compound & symmetry & system & theory & remark & result \\
\hline
alpha-SrSiO3 & - & n-type conduction & HSE06 + SOC & - & Seebeck coefficient at 300 K (doping 1e+18 per cm³) -395 μV/K; Seebeck coefficient at 300 K (doping 1e+19 per cm³) -205 μV/K; Seebeck coefficient at 300 K (doping 1e+20 per cm³) -64 μV/K \\
MgMo2O7 & P21, #4 & hole carriers & r2SCAN + SOC & The holes are so heavy that they may hop rather than move in bands, which the calculation assumes & Seebeck coefficient at 300 K (doping 1e+18 per cm³) 828 μV/K; Seebeck coefficient at 300 K (doping 1e+19 per cm³) 630 μV/K; Seebeck coefficient at 300 K (doping 1e+20 per cm³) 431 μV/K; Seebeck coefficient at 300 K (doping 1e+21 per cm³) 228 μV/K \\
MgNb4O10 & P1, #1 & n-type conduction & HSE06 + SOC & - & Seebeck coefficient at 300 K (doping 1e+18 per cm³) -604 μV/K; Seebeck coefficient at 300 K (doping 1e+19 per cm³) -406 μV/K; Seebeck coefficient at 300 K (doping 1e+20 per cm³) -214 μV/K; Seebeck coefficient at 300 K (doping 1e+21 per cm³) -57 μV/K \\
Cu2ZnSiS4 & Pmn21 & holes & r2SCAN + SOC & - & Seebeck coefficient at 300 K (doping 1e+18 per cm³) 534 μV/K; Seebeck coefficient at 300 K (doping 1e+19 per cm³) 338 μV/K; Seebeck coefficient at 300 K (doping 1e+20 per cm³) 162 μV/K; Seebeck coefficient at 300 K (doping 1e+21 per cm³) 67 μV/K \\
AgZnAlF6 & P-31c, #163 & hole carriers & HSE06 + SOC & The holes are so heavy that they may hop rather than move in bands, which the calculation assumes & Seebeck coefficient at 300 K (doping 1e+18 per cm³) 806 μV/K; Seebeck coefficient at 300 K (doping 1e+19 per cm³) 607 μV/K; Seebeck coefficient at 300 K (doping 1e+20 per cm³) 408 μV/K; Seebeck coefficient at 300 K (doping 1e+21 per cm³) 209 μV/K \\
BaAg2ZrS4 & I222, #23 & n-type conduction & r2SCAN + SOC & The undoped crystal's own electrons and holes change the coefficient by 10 μV/K or more up to 10¹⁸ per cm³ at 900 K, and the second set's often at heavier doping and lower temperature too. Those values hang on the gap, and on giving electrons and holes the same relaxation time. r2SCAN usually makes a gap too narrow. HSE06 gives these bands a gap of 1.59 eV & Seebeck coefficient at 300 K (doping 1e+18 per cm³) -522 μV/K; Seebeck coefficient at 300 K (doping 1e+19 per cm³) -326 μV/K; Seebeck coefficient at 300 K (doping 1e+20 per cm³) -148 μV/K; Seebeck coefficient at 300 K (doping 1e+21 per cm³) -55 μV/K \\
SrLa5F17 & P1, #1 & hole carriers & r2SCAN + SOC & - & Seebeck coefficient at 300 K (doping 1e+18 per cm³) 677 μV/K; Seebeck coefficient at 300 K (doping 1e+19 per cm³) 480 μV/K; Seebeck coefficient at 300 K (doping 1e+20 per cm³) 287 μV/K; Seebeck coefficient at 300 K (doping 1e+21 per cm³) 125 μV/K \\
Cs(NH3)NH2 & Pnma, #62 & n-type conduction & r2SCAN + SOC & - & Seebeck coefficient at 300 K (doping 1e+18 per cm³) -382 μV/K; Seebeck coefficient at 300 K (doping 1e+19 per cm³) -193 μV/K; Seebeck coefficient at 300 K (doping 1e+20 per cm³) -58 μV/K \\
PtOF2 & Pca21, #29 & hole carriers & HSE06 + SOC & The holes are so heavy that they may hop rather than move in bands, which the calculation assumes & Seebeck coefficient at 300 K (doping 1e+18 per cm³) 715 μV/K; Seebeck coefficient at 300 K (doping 1e+19 per cm³) 517 μV/K; Seebeck coefficient at 300 K (doping 1e+20 per cm³) 320 μV/K; Seebeck coefficient at 300 K (doping 1e+21 per cm³) 133 μV/K \\
NaSi & C2/c, #15 & hole carriers & r2SCAN + SOC & - & Seebeck coefficient at 300 K (doping 1e+18 per cm³) 602 μV/K; Seebeck coefficient at 300 K (doping 1e+19 per cm³) 403 μV/K; Seebeck coefficient at 300 K (doping 1e+20 per cm³) 207 μV/K; Seebeck coefficient at 300 K (doping 1e+21 per cm³) 64 μV/K \\
Ag2CuAsO4 & P1 & holes & HSE06 + SOC & - & Seebeck coefficient at 300 K (doping 1e+18 per cm³) 677 μV/K; Seebeck coefficient at 300 K (doping 1e+19 per cm³) 479 μV/K; Seebeck coefficient at 300 K (doping 1e+20 per cm³) 285 μV/K; Seebeck coefficient at 300 K (doping 1e+21 per cm³) 115 μV/K \\
Ga2TeSe4 & I4/m & holes & r2SCAN + SOC & - & Seebeck coefficient at 300 K (doping 1e+18 per cm³) 571 μV/K; Seebeck coefficient at 300 K (doping 1e+19 per cm³) 374 μV/K; Seebeck coefficient at 300 K (doping 1e+20 per cm³) 187 μV/K; Seebeck coefficient at 300 K (doping 1e+21 per cm³) 73 μV/K \\
Ba3Ge2N2 & P21/m & electrons & r2SCAN + SOC & The undoped crystal's own electrons and holes change the coefficient by 10 μV/K or more up to 10²¹ per cm³ at 300 K, up to 10²¹ at 600 K and up to 10²¹ at 900 K, and the second set's often at heavier doping and lower temperature too. Those values hang on the overlap, and on giving electrons and holes the same relaxation time. r2SCAN can close a real gap. HSE06 gives these bands no gap & Seebeck coefficient at 300 K (doping 1e+18 per cm³) -6 μV/K; Seebeck coefficient at 300 K (doping 1e+19 per cm³) -6 μV/K; Seebeck coefficient at 300 K (doping 1e+20 per cm³) -6 μV/K; Seebeck coefficient at 300 K (doping 1e+21 per cm³) -4 μV/K \\
AgCdAlTe3 & Cm, #8 & hole carriers & HSE06 + SOC & - & Seebeck coefficient at 300 K (doping 1e+18 per cm³) 445 μV/K; Seebeck coefficient at 300 K (doping 1e+19 per cm³) 261 μV/K; Seebeck coefficient at 300 K (doping 1e+20 per cm³) 124 μV/K; Seebeck coefficient at 300 K (doping 1e+21 per cm³) 23 μV/K \\
stannite Cu2HgSiTe4 & - & n-type conduction & r2SCAN + SOC & The undoped crystal's own electrons and holes change the coefficient by 10 μV/K or more up to 10¹⁸ per cm³ at 300 K, up to 10¹⁹ at 600 K and up to 10¹⁹ at 900 K, and the second set's often at heavier doping and lower temperature too. Those values hang on the gap, and on giving electrons and holes the same relaxation time. r2SCAN usually makes a gap too narrow. HSE06 gives these bands a gap of 0.65 eV & Seebeck coefficient at 300 K (doping 1e+18 per cm³) -293 μV/K; Seebeck coefficient at 300 K (doping 1e+19 per cm³) -153 μV/K; Seebeck coefficient at 300 K (doping 1e+20 per cm³) -48 μV/K \\
Y2CuInS4 & Cmcm, #63 & n-type conduction & HSE06 + SOC & - & Seebeck coefficient at 300 K (doping 1e+18 per cm³) -492 μV/K; Seebeck coefficient at 300 K (doping 1e+19 per cm³) -299 μV/K; Seebeck coefficient at 300 K (doping 1e+20 per cm³) -137 μV/K; Seebeck coefficient at 300 K (doping 1e+21 per cm³) -26 μV/K \\
ScWN3 & P21/m & electrons & r2SCAN + SOC & - & Seebeck coefficient at 300 K (doping 1e+18 per cm³) -465 μV/K; Seebeck coefficient at 300 K (doping 1e+19 per cm³) -271 μV/K; Seebeck coefficient at 300 K (doping 1e+20 per cm³) -106 μV/K; Seebeck coefficient at 300 K (doping 1e+21 per cm³) -53 μV/K \\
Cd5SeS4 & R3m & holes & HSE06 + SOC & - & Seebeck coefficient at 300 K (doping 1e+18 per cm³) 430 μV/K; Seebeck coefficient at 300 K (doping 1e+19 per cm³) 233 μV/K; Seebeck coefficient at 300 K (doping 1e+20 per cm³) 66 μV/K; Seebeck coefficient at 300 K (doping 1e+21 per cm³) 24 μV/K \\
Ag2HgGeTeSe3 & Cm, #8 & n-type conduction & r2SCAN + SOC & The undoped crystal's own electrons and holes change the coefficient by 10 μV/K or more up to 10¹⁸ per cm³ at 300 K, up to 10¹⁹ at 600 K and up to 10¹⁹ at 900 K, and the second set's often at heavier doping and lower temperature too. Those values hang on the gap, and on giving electrons and holes the same relaxation time. r2SCAN usually makes a gap too narrow. HSE06 gives these bands a gap of 0.35 eV & Seebeck coefficient at 300 K (doping 1e+18 per cm³) -71 μV/K; Seebeck coefficient at 300 K (doping 1e+19 per cm³) -58 μV/K; Seebeck coefficient at 300 K (doping 1e+20 per cm³) -47 μV/K \\
Y3In3TiS8 & R-3m & electrons & HSE06 + SOC & - & Seebeck coefficient at 300 K (doping 1e+18 per cm³) -414 μV/K; Seebeck coefficient at 300 K (doping 1e+19 per cm³) -229 μV/K; Seebeck coefficient at 300 K (doping 1e+20 per cm³) -93 μV/K; Seebeck coefficient at 300 K (doping 1e+21 per cm³) -45 μV/K \\
BiInWO6 & P-31c, #163 & n-type conduction & HSE06 + SOC & - & Seebeck coefficient at 300 K (doping 1e+18 per cm³) -524 μV/K; Seebeck coefficient at 300 K (doping 1e+19 per cm³) -328 μV/K; Seebeck coefficient at 300 K (doping 1e+20 per cm³) -148 μV/K; Seebeck coefficient at 300 K (doping 1e+21 per cm³) -41 μV/K \\
K2LiBO3 & C2 & holes & HSE06 + SOC & The holes are so heavy that they may hop rather than move in bands, which the calculation assumes & Seebeck coefficient at 300 K (doping 1e+18 per cm³) 792 μV/K; Seebeck coefficient at 300 K (doping 1e+19 per cm³) 594 μV/K; Seebeck coefficient at 300 K (doping 1e+20 per cm³) 395 μV/K; Seebeck coefficient at 300 K (doping 1e+21 per cm³) 194 μV/K \\
Cd3Se2S & Cc, #9 & hole carriers & r2SCAN + SOC & - & Seebeck coefficient at 300 K (doping 1e+18 per cm³) 521 μV/K; Seebeck coefficient at 300 K (doping 1e+19 per cm³) 326 μV/K; Seebeck coefficient at 300 K (doping 1e+20 per cm³) 152 μV/K; Seebeck coefficient at 300 K (doping 1e+21 per cm³) 57 μV/K \\
YMgCuP2 & P3m1, #156 & hole carriers & HSE06 + SOC & - & Seebeck coefficient at 300 K (doping 1e+18 per cm³) 431 μV/K; Seebeck coefficient at 300 K (doping 1e+19 per cm³) 238 μV/K; Seebeck coefficient at 300 K (doping 1e+20 per cm³) 82 μV/K; Seebeck coefficient at 300 K (doping 1e+21 per cm³) 27 μV/K \\
KAlAs2O7 & P-1, #2 & n-type conduction & HSE06 + SOC & - & Seebeck coefficient at 300 K (doping 1e+18 per cm³) -401 μV/K; Seebeck coefficient at 300 K (doping 1e+19 per cm³) -210 μV/K; Seebeck coefficient at 300 K (doping 1e+20 per cm³) -67 μV/K \\
Ca3N2 & R-3c & holes & r2SCAN + SOC & The undoped crystal's own electrons and holes change the coefficient by 10 μV/K or more up to 10¹⁸ per cm³ at 900 K, and the second set's often at heavier doping and lower temperature too. Those values hang on the gap, and on giving electrons and holes the same relaxation time. r2SCAN usually makes a gap too narrow. HSE06 gives these bands a gap of 1.72 eV & Seebeck coefficient at 300 K (doping 1e+18 per cm³) 745 μV/K; Seebeck coefficient at 300 K (doping 1e+19 per cm³) 547 μV/K; Seebeck coefficient at 300 K (doping 1e+20 per cm³) 350 μV/K; Seebeck coefficient at 300 K (doping 1e+21 per cm³) 162 μV/K \\
SrLaScO4 & Cmc21 & electrons & r2SCAN + SOC & - & Seebeck coefficient at 300 K (doping 1e+18 per cm³) -529 μV/K; Seebeck coefficient at 300 K (doping 1e+19 per cm³) -334 μV/K; Seebeck coefficient at 300 K (doping 1e+20 per cm³) -160 μV/K; Seebeck coefficient at 300 K (doping 1e+21 per cm³) -35 μV/K \\
YWN3 & C2/c & holes & r2SCAN + SOC & - & Seebeck coefficient at 300 K (doping 1e+18 per cm³) 542 μV/K; Seebeck coefficient at 300 K (doping 1e+19 per cm³) 345 μV/K; Seebeck coefficient at 300 K (doping 1e+20 per cm³) 157 μV/K; Seebeck coefficient at 300 K (doping 1e+21 per cm³) 50 μV/K \\
Ba2YInTe5 & Cmc21, #36 & n-type conduction & r2SCAN + SOC & The undoped crystal's own electrons and holes change the coefficient by 10 μV/K or more up to 10¹⁸ per cm³ at 900 K, and the second set's often at heavier doping and lower temperature too. Those values hang on the gap, and on giving electrons and holes the same relaxation time. r2SCAN usually makes a gap too narrow. HSE06 gives these bands a gap of 1.14 eV & Seebeck coefficient at 300 K (doping 1e+18 per cm³) -359 μV/K; Seebeck coefficient at 300 K (doping 1e+19 per cm³) -180 μV/K; Seebeck coefficient at 300 K (doping 1e+20 per cm³) -65 μV/K \\
SrBiCuSe3 & P21/m, #11 & hole carriers & HSE06 + SOC & - & Seebeck coefficient at 300 K (doping 1e+18 per cm³) 628 μV/K; Seebeck coefficient at 300 K (doping 1e+19 per cm³) 429 μV/K; Seebeck coefficient at 300 K (doping 1e+20 per cm³) 228 μV/K; Seebeck coefficient at 300 K (doping 1e+21 per cm³) 19 μV/K \\
sodalite-type Sr4Al6O12Te & - & n-type conduction & r2SCAN + SOC & - & Seebeck coefficient at 300 K (doping 1e+18 per cm³) -370 μV/K; Seebeck coefficient at 300 K (doping 1e+19 per cm³) -182 μV/K; Seebeck coefficient at 300 K (doping 1e+20 per cm³) -54 μV/K \\
BaZrO3 & I4/mcm, #140 & n-type conduction & r2SCAN + SOC & - & Seebeck coefficient at 300 K (doping 1e+18 per cm³) -522 μV/K; Seebeck coefficient at 300 K (doping 1e+19 per cm³) -327 μV/K; Seebeck coefficient at 300 K (doping 1e+20 per cm³) -157 μV/K; Seebeck coefficient at 300 K (doping 1e+21 per cm³) -51 μV/K \\